According to r2SCAN + SOC, electrons in ordered Hg0.8Cd0.2S [P3m1] (remark: The undoped crystal's own electrons and holes change the coefficient by 10 μV/K or more up to 10¹⁸ per cm³ at 600 K and up to 10¹⁹ at 900 K, and the second set's often at heavier doping and lower temperature too. Those values hang on the gap, and on giving electrons and holes the same relaxation time. r2SCAN usually makes a gap too narrow. HSE06 gives these bands a gap of 0.64 eV) has a Seebeck coefficient at 600 K (doping 1e+18 per cm³) of -110 μV/K and a Seebeck coefficient at 600 K (doping 1e+19 per cm³) of -77 μV/K. According to HSE06 + SOC, holes in CsTa(PO4)2 [C2/m] (remark: The holes are so heavy that they may hop rather than move in bands, which the calculation assumes) has a Seebeck coefficient at 600 K (doping 1e+18 per cm³) of 784 μV/K, a Seebeck coefficient at 600 K (doping 1e+19 per cm³) of 586 μV/K, a Seebeck coefficient at 600 K (doping 1e+20 per cm³) of 388 μV/K and a Seebeck coefficient at 600 K (doping 1e+21 per cm³) of 193 μV/K. According to r2SCAN + SOC, holes in NdAgPb [P63mc] (remark: The undoped crystal's own electrons and holes change the coefficient by 10 μV/K or more up to 10²⁰ per cm³ at 300 K, up to 10²⁰ at 600 K and up to 10²⁰ at 900 K, and the second set's often at heavier doping and lower temperature too. Those values, of which some even have their sign reversed, hang on the overlap, and on giving electrons and holes the same relaxation time. r2SCAN can close a real gap. In the DFT code and without spin-orbit coupling, HSE06 gives these bands no gap) has a Seebeck coefficient at 600 K (doping 1e+18 per cm³) of -31 μV/K, a Seebeck coefficient at 600 K (doping 1e+19 per cm³) of -31 μV/K, a Seebeck coefficient at 600 K (doping 1e+20 per cm³) of -26 μV/K and a Seebeck coefficient at 600 K (doping 1e+21 per cm³) of 28 μV/K. According to HSE06 + SOC, holes in BeCdSi2P4 [I-4] has a Seebeck coefficient at 600 K (doping 1e+18 per cm³) of 642 μV/K, a Seebeck coefficient at 600 K (doping 1e+19 per cm³) of 446 μV/K, a Seebeck coefficient at 600 K (doping 1e+20 per cm³) of 261 μV/K and a Seebeck coefficient at 600 K (doping 1e+21 per cm³) of 127 μV/K. At the r2SCAN + SOC level, holes in BaS [Pm-3m] shows a Seebeck coefficient at 600 K (doping 1e+18 per cm³) of 705 μV/K, a Seebeck coefficient at 600 K (doping 1e+19 per cm³) of 507 μV/K, a Seebeck coefficient at 600 K (doping 1e+20 per cm³) of 313 μV/K and a Seebeck coefficient at 600 K (doping 1e+21 per cm³) of 148 μV/K. At the r2SCAN + SOC level, holes in Cu2ZnO4 [I41/amd] (remark: The undoped crystal's own electrons and holes change the coefficient by 10 μV/K or more up to 10¹⁹ per cm³ at 600 K and up to 10²⁰ at 900 K, and the second set's often at heavier doping and lower temperature too. Those values, of which some even have their sign reversed, hang on the gap, and on giving electrons and holes the same relaxation time. r2SCAN usually makes a gap too narrow. HSE06 gives these bands a gap of 2.26 eV) shows a Seebeck coefficient at 600 K (doping 1e+18 per cm³) of -96 μV/K, a Seebeck coefficient at 600 K (doping 1e+19 per cm³) of 494 μV/K, a Seebeck coefficient at 600 K (doping 1e+20 per cm³) of 463 μV/K and a Seebeck coefficient at 600 K (doping 1e+21 per cm³) of 267 μV/K. At the r2SCAN + SOC level, holes in BiNbO4 [I41/a] shows a Seebeck coefficient at 600 K (doping 1e+18 per cm³) of 744 μV/K, a Seebeck coefficient at 600 K (doping 1e+19 per cm³) of 546 μV/K, a Seebeck coefficient at 600 K (doping 1e+20 per cm³) of 348 μV/K and a Seebeck coefficient at 600 K (doping 1e+21 per cm³) of 156 μV/K. According to r2SCAN + SOC, holes in SrZn(CN2)2 [Cmcm] has a Seebeck coefficient at 600 K (doping 1e+18 per cm³) of 695 μV/K, a Seebeck coefficient at 600 K (doping 1e+19 per cm³) of 497 μV/K, a Seebeck coefficient at 600 K (doping 1e+20 per cm³) of 301 μV/K and a Seebeck coefficient at 600 K (doping 1e+21 per cm³) of 127 μV/K. At the HSE06 + SOC level, holes in GeO [Pmn21] shows a Seebeck coefficient at 600 K (doping 1e+18 per cm³) of 557 μV/K, a Seebeck coefficient at 600 K (doping 1e+19 per cm³) of 361 μV/K, a Seebeck coefficient at 600 K (doping 1e+20 per cm³) of 176 μV/K and a Seebeck coefficient at 600 K (doping 1e+21 per cm³) of 55 μV/K. According to HSE06 + SOC, holes in weberite-type Ag2MgInF7 (remark: The holes are so heavy that they may hop rather than move in bands, which the calculation assumes) has a Seebeck coefficient at 600 K (doping 1e+18 per cm³) of 861 μV/K, a Seebeck coefficient at 600 K (doping 1e+19 per cm³) of 663 μV/K, a Seebeck coefficient at 600 K (doping 1e+20 per cm³) of 464 μV/K and a Seebeck coefficient at 600 K (doping 1e+21 per cm³) of 263 μV/K. At the r2SCAN + SOC level, holes in La2MgO4 [Cmce] shows a Seebeck coefficient at 600 K (doping 1e+18 per cm³) of 822 μV/K, a Seebeck coefficient at 600 K (doping 1e+19 per cm³) of 623 μV/K, a Seebeck coefficient at 600 K (doping 1e+20 per cm³) of 427 μV/K and a Seebeck coefficient at 600 K (doping 1e+21 per cm³) of 240 μV/K. According to r2SCAN + SOC, holes in BaIn2O4 [P21/m] has a Seebeck coefficient at 600 K (doping 1e+18 per cm³) of 834 μV/K, a Seebeck coefficient at 600 K (doping 1e+19 per cm³) of 636 μV/K, a Seebeck coefficient at 600 K (doping 1e+20 per cm³) of 438 μV/K and a Seebeck coefficient at 600 K (doping 1e+21 per cm³) of 247 μV/K. According to HSE06 + SOC, holes in LiGeBO4 [I-4] has a Seebeck coefficient at 600 K (doping 1e+18 per cm³) of 887 μV/K, a Seebeck coefficient at 600 K (doping 1e+19 per cm³) of 689 μV/K, a Seebeck coefficient at 600 K (doping 1e+20 per cm³) of 491 μV/K and a Seebeck coefficient at 600 K (doping 1e+21 per cm³) of 293 μV/K. At the r2SCAN + SOC level, electrons in AgHgSbSe2 [P21/m] (remark: The undoped crystal's own electrons and holes change the coefficient by 10 μV/K or more up to 10¹⁸ per cm³ at 300 K, up to 10¹⁹ at 600 K and up to 10²⁰ at 900 K, and the second set's often at heavier doping and lower temperature too. Those values hang on the gap, and on giving electrons and holes the same relaxation time. r2SCAN usually makes a gap too narrow. HSE06 gives these bands a gap of 0.33 eV) shows a Seebeck coefficient at 600 K (doping 1e+18 per cm³) of -104 μV/K, a Seebeck coefficient at 600 K (doping 1e+19 per cm³) of -272 μV/K, a Seebeck coefficient at 600 K (doping 1e+20 per cm³) of -290 μV/K and a Seebeck coefficient at 600 K (doping 1e+21 per cm³) of -100 μV/K. At the HSE06 + SOC level, holes in SnPO3F [P21/c] shows a Seebeck coefficient at 600 K (doping 1e+18 per cm³) of 677 μV/K, a Seebeck coefficient at 600 K (doping 1e+19 per cm³) of 479 μV/K, a Seebeck coefficient at 600 K (doping 1e+20 per cm³) of 286 μV/K and a Seebeck coefficient at 600 K (doping 1e+21 per cm³) of 115 μV/K. At the r2SCAN + SOC level, electrons in ZrOSe [P213] shows a Seebeck coefficient at 600 K (doping 1e+18 per cm³) of -731 μV/K, a Seebeck coefficient at 600 K (doping 1e+19 per cm³) of -533 μV/K, a Seebeck coefficient at 600 K (doping 1e+20 per cm³) of -336 μV/K and a Seebeck coefficient at 600 K (doping 1e+21 per cm³) of -151 μV/K. According to r2SCAN + SOC, electrons in LaScGe2O7 [C2] has a Seebeck coefficient at 600 K (doping 1e+18 per cm³) of -497 μV/K, a Seebeck coefficient at 600 K (doping 1e+19 per cm³) of -302 μV/K and a Seebeck coefficient at 600 K (doping 1e+20 per cm³) of -127 μV/K. According to HSE06 + SOC, holes in Ba2PdH4 [Pnma] has a Seebeck coefficient at 600 K (doping 1e+18 per cm³) of 732 μV/K, a Seebeck coefficient at 600 K (doping 1e+19 per cm³) of 534 μV/K, a Seebeck coefficient at 600 K (doping 1e+20 per cm³) of 337 μV/K and a Seebeck coefficient at 600 K (doping 1e+21 per cm³) of 149 μV/K. According to HSE06 + SOC, holes in wurtsalt ZnZrN2 [P3m1] has a Seebeck coefficient at 600 K (doping 1e+18 per cm³) of 610 μV/K, a Seebeck coefficient at 600 K (doping 1e+19 per cm³) of 413 μV/K, a Seebeck coefficient at 600 K (doping 1e+20 per cm³) of 225 μV/K and a Seebeck coefficient at 600 K (doping 1e+21 per cm³) of 100 μV/K. At the HSE06 + SOC level, holes in Ag5PS4Cl2 [Amm2] shows a Seebeck coefficient at 600 K (doping 1e+18 per cm³) of 724 μV/K, a Seebeck coefficient at 600 K (doping 1e+19 per cm³) of 525 μV/K, a Seebeck coefficient at 600 K (doping 1e+20 per cm³) of 328 μV/K and a Seebeck coefficient at 600 K (doping 1e+21 per cm³) of 146 μV/K. According to r2SCAN + SOC, holes in BiGa2OF7 [Imm2] has a Seebeck coefficient at 600 K (doping 1e+18 per cm³) of 795 μV/K, a Seebeck coefficient at 600 K (doping 1e+19 per cm³) of 597 μV/K, a Seebeck coefficient at 600 K (doping 1e+20 per cm³) of 398 μV/K and a Seebeck coefficient at 600 K (doping 1e+21 per cm³) of 196 μV/K. At the HSE06 + SOC level, holes in K2AgAs [Cmcm] shows a Seebeck coefficient at 600 K (doping 1e+18 per cm³) of 754 μV/K, a Seebeck coefficient at 600 K (doping 1e+19 per cm³) of 556 μV/K, a Seebeck coefficient at 600 K (doping 1e+20 per cm³) of 360 μV/K and a Seebeck coefficient at 600 K (doping 1e+21 per cm³) of 177 μV/K. According to HSE06 + SOC, electrons in InVO4 [I41/amd] has a Seebeck coefficient at 600 K (doping 1e+18 per cm³) of -754 μV/K, a Seebeck coefficient at 600 K (doping 1e+19 per cm³) of -556 μV/K, a Seebeck coefficient at 600 K (doping 1e+20 per cm³) of -358 μV/K and a Seebeck coefficient at 600 K (doping 1e+21 per cm³) of -166 μV/K. According to r2SCAN + SOC, electrons in SrCaSb [I4/mmm] (remark: The undoped crystal's own electrons and holes change the coefficient by 10 μV/K or more up to 10¹⁸ per cm³ at 300 K, up to 10¹⁹ at 600 K and up to 10²⁰ at 900 K, and the second set's often at heavier doping and lower temperature too. Those values hang on the gap, and on giving electrons and holes the same relaxation time. r2SCAN usually makes a gap too narrow. HSE06 gives these bands a gap of 0.59 eV) has a Seebeck coefficient at 600 K (doping 1e+18 per cm³) of -241 μV/K, a Seebeck coefficient at 600 K (doping 1e+19 per cm³) of -290 μV/K, a Seebeck coefficient at 600 K (doping 1e+20 per cm³) of -259 μV/K and a Seebeck coefficient at 600 K (doping 1e+21 per cm³) of -91 μV/K. According to HSE06 + SOC, holes in Y2Mo4O15 [P21/c] (remark: The holes are so heavy that they may hop rather than move in bands, which the calculation assumes) has a Seebeck coefficient at 600 K (doping 1e+18 per cm³) of 798 μV/K, a Seebeck coefficient at 600 K (doping 1e+19 per cm³) of 600 μV/K, a Seebeck coefficient at 600 K (doping 1e+20 per cm³) of 402 μV/K and a Seebeck coefficient at 600 K (doping 1e+21 per cm³) of 204 μV/K. At the r2SCAN + SOC level, holes in SrSi6N8 [Imm2] shows a Seebeck coefficient at 600 K (doping 1e+18 per cm³) of 761 μV/K, a Seebeck coefficient at 600 K (doping 1e+19 per cm³) of 563 μV/K, a Seebeck coefficient at 600 K (doping 1e+20 per cm³) of 365 μV/K and a Seebeck coefficient at 600 K (doping 1e+21 per cm³) of 171 μV/K. At the HSE06 + SOC level, electrons in Li2AgGe [R-3m] shows a Seebeck coefficient at 600 K (doping 1e+18 per cm³) of 6 μV/K, a Seebeck coefficient at 600 K (doping 1e+19 per cm³) of 6 μV/K, a Seebeck coefficient at 600 K (doping 1e+20 per cm³) of 6 μV/K and a Seebeck coefficient at 600 K (doping 1e+21 per cm³) of 6 μV/K. According to r2SCAN + SOC, holes in La3SnO6 [Cmc21] (remark: The undoped crystal's own electrons and holes change the coefficient by 10 μV/K or more up to 10²⁰ per cm³ at 300 K, up to 10²⁰ at 600 K and up to 10²¹ at 900 K, and the second set's often at heavier doping and lower temperature too. Those values, of which some even have their sign reversed, hang on the gap, and on giving electrons and holes the same relaxation time. r2SCAN can close a real gap. HSE06 gives these bands no gap) has a Seebeck coefficient at 600 K (doping 1e+18 per cm³) of 1 μV/K, a Seebeck coefficient at 600 K (doping 1e+19 per cm³) of 1 μV/K, a Seebeck coefficient at 600 K (doping 1e+20 per cm³) of 3 μV/K and a Seebeck coefficient at 600 K (doping 1e+21 per cm³) of -1 μV/K. According to r2SCAN + SOC, holes in GeB4O7 [Pmn21] has a Seebeck coefficient at 600 K (doping 1e+18 per cm³) of 708 μV/K, a Seebeck coefficient at 600 K (doping 1e+19 per cm³) of 510 μV/K, a Seebeck coefficient at 600 K (doping 1e+20 per cm³) of 318 μV/K and a Seebeck coefficient at 600 K (doping 1e+21 per cm³) of 159 μV/K. According to r2SCAN + SOC, electrons in BaSn2F6 [C2/c] has a Seebeck coefficient at 600 K (doping 1e+18 per cm³) of -720 μV/K, a Seebeck coefficient at 600 K (doping 1e+19 per cm³) of -521 μV/K, a Seebeck coefficient at 600 K (doping 1e+20 per cm³) of -324 μV/K and a Seebeck coefficient at 600 K (doping 1e+21 per cm³) of -131 μV/K. At the HSE06 + SOC level, electrons in clinobarylite (BaBe2Si2O7) shows a Seebeck coefficient at 600 K (doping 1e+18 per cm³) of -479 μV/K, a Seebeck coefficient at 600 K (doping 1e+19 per cm³) of -284 μV/K and a Seebeck coefficient at 600 K (doping 1e+20 per cm³) of -114 μV/K. According to r2SCAN + SOC, electrons in Rb2Au3Tl [Pmma] (remark: The undoped crystal's own electrons and holes change the coefficient by 10 μV/K or more up to 10²⁰ per cm³ at 300 K, up to 10²⁰ at 600 K and up to 10²¹ at 900 K, and the second set's often at heavier doping and lower temperature too. Those values hang on the overlap, and on giving electrons and holes the same relaxation time. r2SCAN can close a real gap. HSE06 gives these bands no gap) has a Seebeck coefficient at 600 K (doping 1e+18 per cm³) of -6 μV/K, a Seebeck coefficient at 600 K (doping 1e+19 per cm³) of -6 μV/K, a Seebeck coefficient at 600 K (doping 1e+20 per cm³) of -11 μV/K and a Seebeck coefficient at 600 K (doping 1e+21 per cm³) of -39 μV/K.